1. diamond cubic silicon (space group Fd-3m), nearest-neighbor Pt_Si–Se_Si pair, charge +1, spin 1/2, about C1 symmetry, nucleus: Pt with 3 Si at 2.32 to 2.34 Å and 1 Se at 2.52 Å, part of the defect and with the most spin: DD-PBE0 on HSE06 geometries (remark: sensitive to the k-mesh) Voronoi spin population of the atom 0.222 electrons
2. monoclinic HfO2 (space group P21/c), Nb on Hf's site next to a vacancy of O, charge -1, spin 1, on the O site with 4 Hf at a mean 2.20 Å, about C1 symmetry, nucleus: Nb with 6 O at 2.12 to 2.26 Å, part of the defect and with the most spin: r2SCAN on HSE06 geometries Voronoi spin population of the atom 1.429 electrons
3. 4H-silicon carbide, Os_Si, 4H polytype, charge +2, spin 1, on the quasi-cubic site of Si, about C3v symmetry, nucleus: Si with 4 C at 1.86 to 1.94 Å, 3.11 Å from the atom with the most spin, mean of 3 alike: r2SCAN on HSE06 geometries Voronoi spin population of the atom 0.028 electrons
4. carbon (space group Fd-3m), nearest-neighbor O_C–Sn_C pair, charge +1, spin 1/2, about Cs symmetry, nucleus: C with 4 C at 1.53 to 1.54 Å, 3.7 Å from the atom with the most spin, mean of 2 alike: r2SCAN on HSE06 geometries Voronoi spin population of the atom 0.011 electrons
5. hexagonal gallium(III) nitride, nearest-neighbor Mn_Ga–Sc_Ga pair, charge -1, spin 5/2, about Cs symmetry, nucleus: Mn with 4 N at 2.06 to 2.08 Å, part of the defect and with the most spin: DD-PBE0 on HSE06 geometries Voronoi spin population of the atom 4.508 electrons
6. cubic gallium(III) arsenide, nearest-neighbor N_As–Sn_Ga pair, charge 0, spin 1/2, about C3v symmetry, nucleus: Ga with 4 As at 2.45 to 2.47 Å, 5.95 Å from the atom with the most spin, mean of 3 alike: PBEsol on HSE06 geometries (remark: a mean over unlike nuclei or directions) Voronoi spin population of the atom 0.007 electrons
7. β-Si3N4 (space group P63/m), Hf on Si's site next to Si on N's site, charge -2, spin 1/2, on the N site with 3 Si at a mean 1.74 Å, about C1 symmetry, nucleus: Si with 3 N at 1.75 to 1.87 Å and 1 Si at 2.46 Å, 2.46 Å from the atom with the most spin: DD-PBE0 on HSE06 geometries Voronoi spin population of the atom 0.008 electrons
8. ordered Hf0.5Zr0.5O2 (space group Pc), nearest-neighbor La_Zr–Sr_Hf pair, polar orthorhombic phase, Hf and Zr in alternate (001) planes, charge 0, spin 1/2, about C1 symmetry, nucleus: La with 8 O at 2.20 to 2.91 Å, part of the defect, 4.7 Å from the atom with the most spin: HSE06 hybrid DFT (remark: the defect's images may have set the spin's place) Voronoi spin population of the atom 0.007 electrons, PAW-sphere s spin population of the atom 0.001 electrons, p-orbital spin population in the atom's PAW sphere 0.005 electrons, f-electron spin density integrated over the atomic PAW sphere 0.001 electrons
9. diamond-cubic germanium, Cu_Ge, at the measured lattice, charge 0, spin 1/2, about Cs symmetry, nucleus: Ge with 4 Ge at 2.45 to 2.46 Å, 6.17 Å from the atom with the most spin, mean of 2 alike: PBEsol on HSE06 geometries (remark: probably depends on the cell's size; sensitive to the k-mesh) Voronoi spin population of the atom 0.025 electrons
10. cubic yttria, nearest-neighbor Si_Y–V_Y pair, charge -1, spin 1/2, on the Y site with 6 O at a mean 2.28 Å and the Y site with 6 O at a mean 2.28 Å, about C1 symmetry, nucleus: Y with 6 O at 2.19 to 2.53 Å, 2.19 Å from the atom with the most spin: HSE06 hybrid DFT (remark: this charge is never the stable one) Voronoi spin population of the atom -0.013 electrons, PAW-sphere s spin population of the atom -0.002 electrons, p-orbital spin population in the atom's PAW sphere -0.007 electrons, d-orbital spin population in the atom's PAW sphere -0.015 electrons, f-electron spin density integrated over the atomic PAW sphere 0.001 electrons
11. monoclinic zirconium dioxide, nearest-neighbor Cl_O–Sr_Zr pair, charge -2, spin 1/2, on the O site with 3 Zr at a mean 2.09 Å, about C1 symmetry, nucleus: Zr with 7 O at 2.05 to 2.27 Å, 5.57 Å from the atom with the most spin: HSE06 hybrid DFT Voronoi spin population of the atom 0.004 electrons, PAW-sphere s spin population of the atom 0.001 electrons, d-orbital spin population in the atom's PAW sphere 0.003 electrons
12. rutile stannic oxide, nearest-neighbor Ga_Sn–Ta_Sn pair, charge +1, spin 1/2, about Cs symmetry, nucleus: Sn with 6 O at 2.00 to 2.19 Å, 2.19 Å from the atom with the most spin: HSE06 hybrid DFT Voronoi spin population of the atom -0.006 electrons, PAW-sphere s spin population of the atom -0.003 electrons, p-orbital spin population in the atom's PAW sphere -0.006 electrons, d-orbital spin population in the atom's PAW sphere -0.003 electrons, f-electron spin density integrated over the atomic PAW sphere 0.001 electrons